Computed values

Within DFT (LDA), In2AsPS2 (Pm) (remark: doubtful: it includes the strain energy of another functional's geometry) is found to have an InAsS–InPS mixing energy (P21/m endmembers as reference) of -1.439 meV per atom.

In4As3PS4 (Cm) was studied in DFT (PBEsol), where its InAsS–InPS mixing energy (P21/m endmembers as reference) equals -0.788 meV per atom.